When the neutral Ca vacancy in CaMg2S3 [#164] (supercell of 24 atoms) is calculated with HSE06 hybrid DFT (remark: doubtful: the moment doesn't fit the electron count, so bands are partly filled on this k-mesh), the theoretical widest gap in the density of states around E_F is 3.765 eV, the theoretical occupied-unoccupied gap is 0.000 eV, the total magnetization of the cell is 1.485 Bohr magnetons and the maximum local spin moment is 0.141 Bohr magnetons.
We ran DFT (PBEsol) on a neutral Se-on-S antisite defect (site 1 of 2) in Pb6S2Se3Te [#156] (supercell of 36 atoms) and found that its theoretical widest gap in the density of states around E_F is 0.236 eV and its theoretical occupied-unoccupied gap is 0.236 eV.